DFT results

rosiaite (lead metaantimonate), -4.5% (0001) biaxial strain, out-of-plane dimension fixed by MACE-MPA-0 (machine-learned potential) → E_strained − E_unstrained 61.66 meV/atom, average in-plane stress (σxx + σyy)/2 (tensile > 0) -15.84 GPa
PaRu2In (space group Fm-3m), -1.6% biaxial strain in the (001) plane by DFT-PBEsol → E_strained − E_unstrained 0.636 meV/atom, average in-plane stress (σxx + σyy)/2 (tensile > 0) -0.645 GPa
YbCo2Ga2 (space group I4/mmm), -2% biaxial strain in the (001) plane by DFT-PBEsol → E_strained − E_unstrained 4.238 meV/atom, average in-plane stress (σxx + σyy)/2 (tensile > 0) -1.929 GPa
kawazulite (Bi2Te2Se), +1.5% [1-100] uniaxial strain by r²SCAN+D3(BJ) → E_strained − E_unstrained 1.328 meV/atom, uniaxial tensile stress (negative in compression) 0.866 GPa
bcc iron (space group Im-3m), ε_biax = +2% in the (110) plane by EAM (force field) → E_strained − E_unstrained 9.777 meV/atom, average in-plane stress (σxx + σyy)/2 (tensile > 0) 6.512 GPa
rutile tin dioxide (space group P4_2/mnm), under +0.75% shear between [110] and [001] by PET-OMat-S (machine-learned potential) → E_strained − E_unstrained 0.200 meV/atom, shearing stress 0.658 GPa
wolframite-type NiMoO4 (space group P2/c), +1.6% uniaxial strain along [010], other dimensions held by SevenNet-0 (machine-learned potential) → E_strained − E_unstrained 1.403 meV/atom, uniaxial tensile stress (negative in compression) 2.529 GPa
Ti2Fe2Ir2SnAl (space group P-4m2), uniaxial [110] strain of -3%, laterally clamped by MACE-MPA-0 (machine-learned potential) → E_strained − E_unstrained 11.74 meV/atom, uniaxial tensile stress (negative in compression) -9.437 GPa
In2AlGa2P4As (space group Cm), +2.4% [100] uniaxial strain by PET-OMat-S (machine-learned potential) → E_strained − E_unstrained 4.497 meV/atom, uniaxial tensile stress (negative in compression) 2.532 GPa
titanium orthosilicate (space group I4_1/a), +1.5% [110] uniaxial strain by DFT-r2SCAN → E_strained − E_unstrained 1.940 meV/atom, uniaxial tensile stress (negative in compression) 4.885 GPa
WNi3 (space group P6_3/mmc), ε_biax = +3.6% in the (11-20) plane by PET-OMat-S (machine-learned potential) → E_strained − E_unstrained 35.72 meV/atom, average in-plane stress (σxx + σyy)/2 (tensile > 0) 13.10 GPa
Ni2B (space group I4/mcm), +1% uniaxial strain along [001], other dimensions held by PET-OMAD-S (machine-learned potential) → E_strained − E_unstrained 1.003 meV/atom, uniaxial tensile stress (negative in compression) 3.721 GPa